DFT results

Na2Mg(SO3)2·2H2O (P-1) by HSE06+D3 -> average volume per atom 11.0 Å³/atom